| Compound | Symmetry | Case | Method | Substitution energy [eV] |
|---|---|---|---|---|
| perovskite KMgF3 | Pm-3m | Sb substituting for Mg, 1 in 8 | PBEsol | 8.80 |